Computed values

Q: What does rev-vdW-DF2 give for an ordered monolayer of the alkyne C8H6 (R-C≡CH → RCC* + ½ H2, R = phenyl) on clean Ir(111) (4.49 molecules/nm², 2 per cell)?
A: The mean number of bonds to the surface is 4 per molecule and the mean bond length from the molecule's C to the surface's Ir is 2.06 Å.